At the r2SCAN + Landauer transport level, Ti at the Σ11 (332)[1-10] STGB of Cu (fcc) (solute in place of Cu, solute density per area 3.34 nm⁻²) (remark: this method missed its lab check on pure metals' clean boundaries; may not be converged) shows a change in specific resistance relative to the clean grain boundary of 0.231 fΩ m², a resistance-area product of 0.413 fΩ m², a R̄ of 31.7 % and a specific Landauer conductance (per unit area) of 0.7667 ×10¹⁵ S/m².